Computed values

Crystal	Case	Theory	Isotropic hyperfine interaction with the oxygen-17 nucleus [MHz]	Electron–nuclear dipolar coupling constant T for ¹⁷O (A∥ = A_iso + 2T) [MHz]	Local spin population from Voronoi analysis [electrons]
alpha-Al2O3	Pt on the Al site (Pt_Al), charge 0, spin 1/2, about C1 symmetry, nucleus: O with 4 Al at 1.82 to 2.01 Å, 4.26 Å from the atom with the most spin	PBEsol on HSE06 geometries	-6.96	-1.44	0.009
m-ZrO2	Ti–O defect pair (Ti_Zr–O_i), charge +1, spin 1/2, about C1 symmetry, nucleus: O with 2 Zr at 2.06 to 2.08 Å and 1 Ti at 2.10 Å, 3.2 Å from the atom with the most spin	PBEsol on HSE06 geometries	-3.96	-3.68	0.022